First-principles data

monoclinic HfO2, complex of a fluorine dopant on an oxygen site and a niobium dopant on a hafnium site, in its lowest form at each charge
functional: hybrid DFT (HSE06)
remark: the supercell may bias an open shell's anisotropy; not checked against measurements
minimum principal component of the elastic dipole tensor, charge state +1, Fermi level at the valence band maximum (positive for expansion): -5.7 eV
intermediate principal value of the elastic dipole tensor (positive = expansive) for charge state +1, Fermi level at the VBM: -0.6 eV
P1 in the +1 charge state for EF = Ev (elastic dipole principal values ordered P1 ≥ P2 ≥ P3, positive for dilatation of the crystal): 1.5 eV

corundum (Al2O3), complex of a calcium dopant on an aluminum site and a calcium dopant on an aluminum site, in its lowest form at each charge
functional: hybrid DFT (HSE06)
remark: the pair may not be bound; not checked against measurements
minimum principal component of the elastic dipole tensor, charge state -2, Fermi level at the valence band maximum (positive for expansion): 19.1 eV
intermediate principal value of the elastic dipole tensor (positive = expansive) for charge state -2, Fermi level at the VBM: 51.3 eV
P1 in the -2 charge state for EF = Ev (elastic dipole principal values ordered P1 ≥ P2 ≥ P3, positive for dilatation of the crystal): 54.4 eV

4H-SiC, complex of a sulfur dopant on a carbon site and the oxygen interstitial, in its lowest form at each charge
functional: DFT (r2SCAN)
remark: not checked against measurements
P_min (q = 0), lowest principal value of the elastic dipole tensor Pij (P > 0 for expansion): 24.0 eV
middle principal value of the elastic dipole tensor Pij at q = 0 (positive = expands the crystal): 25.1 eV
maximum eigenvalue of the elastic dipole tensor Pij for q = 0 (positive = expansive): 28.6 eV

zinc-blende GaP (space group F-43m, #216), complex of a magnesium dopant on a gallium site and an oxygen dopant on a phosphorus site, in its lowest form at each charge
functional: DD-r2SCAN
remark: not checked against measurements
minimum principal component of the elastic dipole tensor, charge state -2, Fermi level at the valence band maximum (positive for expansion): -10.4 eV
intermediate principal value of the elastic dipole tensor (positive = expansive) for charge state -2, Fermi level at the VBM: -9.1 eV
P1 in the -2 charge state for EF = Ev (elastic dipole principal values ordered P1 ≥ P2 ≥ P3, positive for dilatation of the crystal): 4.8 eV

wurtzite ZnO (space group P63mc), Li on Zn's site next to S on O's site, in its lowest form at each charge
functional: DD-r2SCAN
remark: not checked against measurements
minimum principal component of the elastic dipole tensor, charge state -1, Fermi level at the valence band maximum (positive for expansion): 6.9 eV
intermediate principal value of the elastic dipole tensor (positive = expansive) for charge state -1, Fermi level at the VBM: 7.4 eV
P1 in the -1 charge state for EF = Ev (elastic dipole principal values ordered P1 ≥ P2 ≥ P3, positive for dilatation of the crystal): 8.2 eV

hafnon (HfSiO4), complex of an aluminum dopant on a silicon site and a titanium dopant on a hafnium site, in its lowest form at each charge
functional: DFT (r2SCAN)
remark: the supercell may bias an open shell's anisotropy; not checked against measurements
minimum principal component of the elastic dipole tensor, charge state +1, Fermi level at the valence band maximum (positive for expansion): -5.5 eV
intermediate principal value of the elastic dipole tensor (positive = expansive) for charge state +1, Fermi level at the VBM: -3.2 eV
P1 in the +1 charge state for EF = Ev (elastic dipole principal values ordered P1 ≥ P2 ≥ P3, positive for dilatation of the crystal): 5.2 eV

wurtzite GaN (space group P63mc), Mn on Ga's site next to interstitial Be, in its lowest form at each charge
functional: hybrid DFT (HSE06)
remark: the pair may not be bound; not checked against measurements
minimum principal component of the elastic dipole tensor, charge state +3, Fermi level at the valence band maximum (positive for expansion): 6.6 eV
intermediate principal value of the elastic dipole tensor (positive = expansive) for charge state +3, Fermi level at the VBM: 9.2 eV
P1 in the +3 charge state for EF = Ev (elastic dipole principal values ordered P1 ≥ P2 ≥ P3, positive for dilatation of the crystal): 15.3 eV

w-AlN, complex of a hafnium dopant on an aluminum site and a missing nitrogen atom, in its lowest form at each charge
functional: hybrid DFT (HSE06)
remark: not checked against measurements
P_min (q = 0), lowest principal value of the elastic dipole tensor Pij (P > 0 for expansion): 4.2 eV
middle principal value of the elastic dipole tensor Pij at q = 0 (positive = expands the crystal): 7.5 eV
maximum eigenvalue of the elastic dipole tensor Pij for q = 0 (positive = expansive): 11.9 eV

baddeleyite (ZrO2), iron interstitial, in the lowest form on its migration path
functional: hybrid DFT (HSE06)
remark: the supercell may bias an open shell's anisotropy; not checked against measurements
P_min (q = 0), lowest principal value of the elastic dipole tensor Pij (P > 0 for expansion): 2.0 eV
middle principal value of the elastic dipole tensor Pij at q = 0 (positive = expands the crystal): 7.7 eV
maximum eigenvalue of the elastic dipole tensor Pij for q = 0 (positive = expansive): 15.5 eV